crystal, space group, system, functional, remark, result
triclinic C10H6S2, "P-1, triclinic", at 1.5 GPa, r2SCAN, doubtful, hole conductivity effective mass (directional harmonic mean) 2.822 m_0
hexagonal Au2SnBi, "P-6m2, hexagonal", P-6m2 order with 50% unlike pairs, LDA, -, density of states within about 0.4 eV of the Fermi energy 0.413 states/eV per atom